Computed values

aqueous Si-O scission with HF as the etching species (SiF3-OSi(OH)3 cluster for SiO2), 1 M etchant, 2 more waters treated explicitly, associative channel / DLPNO-CCSD(T)/CBS//B3LYP-D4 plus ωB97M-V/SMD solvation (remark: this method missed its lab check) / free energy of activation ΔG_act (25 °C, max. rise from reactants or any prior minimum) 51.7 kJ/mol / log10 of the pseudo-first-order Eyring rate constant per bond in s⁻¹ at 25 °C and 1 mol/L etchant 3.7
NbAl3 (I4/mmm), substitutional W on the Nb site (W_Nb) / DFT (r2SCAN) (remark: not checked against measurements) / dissolution energy of W with elemental bulk W and Nb as reference states 1.07 eV
TaN (P-6m2), decohesion at a (10-10) layer of phosphorus atoms substituting for nitrogen, WC-type crystal split between planes 1.70 Å apart, P at 2.95 per nm² (1 per 4 primitive cells of the plane), no net charge, one half N-terminated and the other Ta-terminated, P found on the Ta-terminated half after relaxation / DFT (r2SCAN) (remark: r2SCAN probably overstates the clean faces' magnetism) / QTAIM atomic charge q(P) -1.16 e / closest P-Ta contact 2.556 Å / height of phosphorus relative to the outermost substrate atom 1.13 Å
Ru monomer at an A step (square microfacet) on Ru(0001), with W at every third edge site / transition-state theory on RPBE with PBEsol's prefactor (remark: the same calculation in r2SCAN+rVV10 missed its lab check on barriers; the added element's arrangement is assumed) / hop frequency per pathway on the terrace at 25 °C 40 s⁻¹ / hop frequency per pathway on the terrace at 100 °C 6200 s⁻¹ / hop frequency per pathway on the terrace at 250 °C 2e+06 s⁻¹ / hop frequency per pathway on the terrace at 400 °C 4.9e+07 s⁻¹